Calculated properties

crystal & space group & case & method & remark & result \\
\hline
Br₂NiSe₆ & P-1 & - & r2SCAN+rVV10 & without LO-TO splitting & highest optical phonon frequency at Γ 317 cm⁻¹ \\
Al6P5As & P-4m2 & -0.8% uniaxial strain along [001] & r2SCAN & - & a-axis length 3.905 angstrom; unit cell dimension c 16.37 angstrom; volumetric mass density 2.605 g cm⁻³; average nearest-neighbor distance ⟨d_NN⟩ 2.377 angstrom; shortest As–neighbor distance in the first coordination shell 2.429 angstrom; d_max from As to its first coordination shell 2.429 angstrom \\
BCuRh₂Sc & P4/mmm & - & r2SCAN & - & volumetric mass density 8.049 g cm⁻³; average nearest-neighbor distance ⟨d_NN⟩ 2.187 angstrom; a-axis length 4.111 angstrom; unit cell dimension c 3.968 angstrom; average nearest-neighbor distance at the 2-coordinate Cu site 1.984 angstrom \\
CFe₂La₂Si₂ & C2/m & - & PBEsol & - & V/N 17.1 A^3/atom \\
Ca₂InPd & P4/mmm & - & HSE06 & - & calculated electronic band gap 0.00 eV \\
ordered Sn₀.₂Ge₀.₁Si₀.₇ & R3m & - & r2SCAN & - & formation enthalpy 0.12 eV/atom \\
InRhTe2 & R-3m & on the lattice of AuRhTe2 & HSE06 & - & electronic DOS in a window of about ±0.2 eV centered on the Fermi energy 0.349 states/eV per atom; Fermi velocity averaged over the Fermi surface 6.724 10⁵ m/s \\
Pd₄W & I4/mmm & - & LDA & doubtful & electronic DOS in a window of about ±0.2 eV centered on the Fermi energy 1.002 states/eV per atom \\